Simulation summary

crystal; symmetry; method; volume [Å³/atom]
BaHOAt; No. 12; DFT-r2SCAN; 29.1